First-principles data

| crystal | case | theory | remark | surface energy per unit area [J m⁻²] |
|---|---|---|---|---|
| L11 AgSbTe$_{2}$(11$\bar{2}$0) slab | 8.6 Å film | PBE | doubtful: it includes the strain energy of another functional's geometry | 0.28 |